{"compound": "4H-SiC", "system": "Ti interstitial defect, 4H polytype, charge +3, spin 1/2, about Cs symmetry, nucleus: C with 4 Si at 1.90 to 2.04 Å and 1 Ti at 2.06 Å, 2.06 Å from the atom with the most spin, mean of 2 alike", "method": "r2SCAN on HSE06 geometries", "remark": "a mean over unlike nuclei or directions; in a test radical the isotropic part was over 25% off the all-electron value", "isotropic HFCC for ¹³C [MHz]": 1.65, "¹³C anisotropic hyperfine parameter b (A∥ = a + 2b) [MHz]": 5.48}